DFT results

copper dialuminide in I4/mcm, No. 140, suspended (110)-oriented film, 1.84 nm in thickness,, 17-layer slab, Al-terminated on both sides, outermost Al–Al interlayer spacing 1.35 Å before relaxation, ordered O adlayer on the top surface at 4.9 atoms/nm²
functional: PBEsol on rescaled r²SCAN geometries
remark: not checked against measurements
adsorption energy per O atom relative to ½ O2 (negative = bound, no ZPE): -4.16 eV

t-phase Hf0.5Zr0.5O2 (P42/nmc) with 12.5% Y (cation-site basis) and 3.12% compensating O vacancies (O-site basis), unstressed, disorder represented by a single Hf14Zr14Y4O62 quasirandom cell
functional: r2SCAN
remark: the same calculation in r2SCAN+rVV10 missed its lab check; the tetragonal cell is distorted, and is tetragonal only on average
εr^S (static, mean): 37.4
smallest principal static relative permittivity, strain-clamped: 24.7
intermediate principal static dielectric constant at constant strain: 37.0
largest principal static dielectric constant at fixed strain: 50.4

RhB in P63/mmc, (0001) top surface, current in that plane and perpendicular to [11-20], single crystal with fully diffuse surfaces
functional: r²SCAN + a Boltzmann size-effect model
remark: not checked against measurements; its bulk resistivity comes from a calculation that missed its lab check
electrical resistivity at T = 295 K for a square cross-section interconnect line with 5 nm width: 51.6 micro-ohm cm
electrical resistivity at T = 295 K for a square cross-section interconnect line with 10 nm width: 30.3 micro-ohm cm
electrical resistivity at T = 295 K for a square cross-section interconnect line with 20 nm width: 19.4 micro-ohm cm

4H-carborundum, complex formed by a C self-interstitial and P replacing Si (C_i–P_Si), 4H polytype, charge +1, spin 1, on the hexagonal site of Si, about Cs symmetry, nucleus: Si with 4 C at 1.79 to 1.88 Å, 1.79 Å from the atom with the most spin, mean of 2 alike
functional: HSE06
spin density integrated over the atom's Voronoi cell: 0.048 electrons
s-orbital spin population in the atom's PAW sphere: 0.007 electrons
net p-electron spin within the atom's projector augmented-wave sphere: 0.017 electrons
Nd↑ − Nd↓ in the atom's PAW sphere: 0.017 electrons

the gas-phase reaction InCl(OH)2 → In(OH)2 + Cl
functional: a collision-limit estimate on ωB97M-V//PBE0-D3(BJ)
remark: not checked against measurements
log10 k∞ (s⁻¹), upper bound, 200 °C: -24.2
log10 k∞ (s⁻¹), upper bound, 300 °C: -17.1
log10 k∞ (s⁻¹), upper bound, 400 °C: -12.0

amorphous oxide of In and Ga in the atomic ratio 1:5, In atom (bonded to 6 O at 2.05 to 2.54 Å), defect-free, melt-quenched sample 2
functional: r2SCAN
remark: such values missed their lab check, which had only other elements; a learned potential made the glass
C_Q(¹¹⁵In): -251 MHz
quadrupole asymmetry parameter η: 0.21

fluorite-structured PtAl2(110) with one chlorine adatom in each surface cell, surface cell area 148 Å²
functional: PBEsol+SOC + Boltzmann transport
remark: the same calculation in r2SCAN missed its lab check on pure metals
non-specularity 1 − p of electron scattering (0 if specular): 0.435
one surface's contribution to (ρ − ρ0)d in a thick film, averaged over all current directions: 6.72 μΩ cm nm
(ρ − ρ_bulk)·d per surface of a thick film, current parallel to [1-10]: 5.68 μΩ cm nm
(ρ − ρ_bulk)·d per surface of a thick film, current parallel to [001]: 7.77 μΩ cm nm
per-defect diffuse scattering cross section: 13.7 Å²
rise in ρd above the clean-surface value, normalised to one defect per nm²: 2.12 μΩ cm nm

thermal ALD of RhAl on Al/Rh-terminated RhAl(110) from Rh(acac)(CO)2, then AlH(CH3)2, doses: 10 Pa for 2 s then 100 Pa for 10 s, with 5 s purges, acac: acetylacetonate
functional: a mean-field microkinetic model on r²SCAN+rVV10//rev-vdW-DF2 (worse than guessing on published processes)
remark: this model missed its lab check; the model has no sink for the precursor's carbon, so any that stays limits growth; saturation is unsure, as dense layers rebuild the surface; the cycles deposit an excess of the co-reactant's metal, with solid C favoured; the co-reactant alone keeps depositing its own metal
net number of Al atoms deposited per unit area per cycle at 300 °C: 3.2 atoms/nm²
net number of Rh atoms deposited per unit area per cycle at 300 °C: 0.037 atoms/nm²
net number of Al atoms deposited per unit area per cycle at 400 °C: 320 atoms/nm²
net number of Rh atoms deposited per unit area per cycle at 400 °C: 0.00 atoms/nm²

a single Zr adatom on bare Si(100), with buckled dimers (p(2×2))
functional: r²SCAN+rVV10
remark: this method missed its lab check on metal adatoms
adatom adsorption energy, E_ads = E(slab+atom) − E(slab) − E(atom): -6.273 eV

c-ZrO2 (100) slab in vacuum (Fm-3m, 8 cation layers), uncovered surfaces, symmetry kept fixed
functional: r²SCAN+rVV10
remark: not checked against measurements; keeps its phase only while its symmetry is held; the k-mesh can miss a band edge
electron affinity (EA) based on the bulk conduction band edge, averaged over the top and bottom surfaces: 4.06 eV

Ag in Fm-3m, in shear on (001) along [100], other stresses relaxed
functional: r2SCAN
bond length d of the most stretched Ag–Ag pair at a shear strain of 11.4%: 3.163 angstrom
bond length d of the most stretched Ag–Ag pair at a shear strain of 12.2%: 3.194 angstrom
bond length d of the most stretched Ag–Ag pair at a shear strain of 14%: 3.265 angstrom

Mo(CO)6 adsorption complex on hydroxylated rutile SnO2(110) (4.7 terminal OH/nm², 4.7 bridging OH/nm²), molecular adsorbate, areal density 0.78 nm⁻²
functional: r²SCAN+rVV10
remark: not checked against measurements; depends on the slab's thickness
adsorbate binding energy Eb (more negative = stronger binding): -0.45 eV